According to DFT-LDA, orthorhombic PtIrPr (space group Imma, #74) has a density of states N(E) averaged over approximately EF ± 0.2 eV of 3.304 states/eV per atom, a spin polarization P close to the Fermi level of 77.34 % and a maximum site-projected spin moment of 1.944 Bohr magnetons. According to HSE12+SOC, hexagonal WC (space group P-6m2, #187) has a density of states N(E) averaged over approximately EF ± 0.2 eV of 0.071 states/eV per atom.